Within LDA, an atomically thin sheet of GaInS2 (two layers, turned 180°, S over Ga) (remark: doubtful) is found to have an electron affinity χ of 4.61 eV.
An atomically thin sheet of BiSbSe3 (two layers, turned 180°, Se over a deeper Se) was studied in LDA (remark: doubtful), where its electron affinity χ equals 5.31 eV.